- pre-reaction complex for the gas-phase abstraction reaction MoO2I2 + H → MoO2I + HI, doublet: ωB97M-V//ωB97X-D3(BJ) (remark: not checked against measurements) relative enthalpy ΔH at 298 K (isolated reactants taken as zero) -56.7 kJ mol⁻¹
- reactant complex (RC) for the ligand-exchange reaction SiH3N(CH3)2 + BH3 → SiH4 + BH2N(CH3)2 in the gas phase, singlet: ωB97M-V//ωB97X-D3(BJ) (remark: not checked against measurements) relative enthalpy ΔH at 298 K (isolated reactants taken as zero) -132.1 kJ mol⁻¹
- reactant complex of the gas-phase oxidative addition Ir(acac) + H2O → IrH(acac)(OH), singlet; acac: acetylacetonate: PW6B95-D3(BJ)//ωB97X-D3(BJ) (remark: not checked against measurements) relative enthalpy ΔH at 298 K (isolated reactants taken as zero) -104.2 kJ mol⁻¹
- pre-reactive complex in the gas-phase reaction of MoO2Br2 with SiH(NH2)3 to give MoH(O)(OSi(NH2)3)Br2, singlet; second reactant: a molecular model of a hydride on nitride; surface modeled: silicon nitride: PW6B95-D3(BJ)//ωB97X-D3(BJ) (remark: not checked against measurements) relative enthalpy ΔH at 298 K (isolated reactants taken as zero) -63.4 kJ mol⁻¹
- post-abstraction complex for MoF5 + H → MoF4 + HF (gas phase), triplet: PBE0-D3(BJ)//ωB97X-D3(BJ) (remark: not checked against measurements) relative enthalpy ΔH at 298 K (isolated reactants taken as zero) -207.7 kJ mol⁻¹
- reactant complex of the gas-phase oxidative addition RhCp(CO) + HCl → RhHCpCl(CO), singlet: r2SCAN-D4//ωB97X-D3(BJ) (remark: not checked against measurements) relative enthalpy ΔH at 298 K (isolated reactants taken as zero) -70.5 kJ mol⁻¹
- complex of Zr(SiCl3)Cl3 with HCl resulting from gas-phase silyl group transfer between ZrCl4 and SiHCl3, singlet: PW6B95-D3(BJ)//ωB97X-D3(BJ) (remark: not checked against measurements) relative enthalpy ΔH at 298 K (isolated reactants taken as zero) 148.7 kJ mol⁻¹
- the reactant complex of the gas-phase ligand exchange SiH3N(CH3)2 + Al(CH3)2Cl → SiH2ClN(CH3)2 + AlH(CH3)2, singlet: ωB97M-V//ωB97X-D3(BJ) (remark: not checked against measurements) relative enthalpy ΔH at 298 K (isolated reactants taken as zero) -112.6 kJ mol⁻¹